Calculated properties

crystal & symmetry & system & theory & remark & E_strain [meV atom⁻¹] & avg. in-plane stress (+ = tension) [GPa] \\
\hline
A-type lanthanum sesquioxide & - & +1.5% biaxial strain parallel to (0001) & PET-OMAD-S (machine-learned potential) & doubtful: it relaxed to a cell whose proportions differ from the given one's by over 8% & 7.173 & 4.216 \\
ordered In0.6Ga0.4Sb & R3m, rhombohedral & +1.5% biaxial strain parallel to (0001) & DFT-LDA & - & 4.389 & 1.426 \\